Simulation summary

Crystal & Space group & System & Method & Remark & Shortest Li–Se bond length, q = -1 [angstrom] & Magnitude of the Li displacement from its lattice site for defect charge -1 [angstrom] & Shortest Li–Se bond length, q = -3 [angstrom] & Magnitude of the Li displacement from its lattice site for defect charge -3 [angstrom] \\
\hline
cristobalite-like GeSe2 & I-42d & Li on Ge's site & DD-RSH-CAM & this charge state isn't settled & 2.40 & 1.81 & 2.47 & 0.03 \\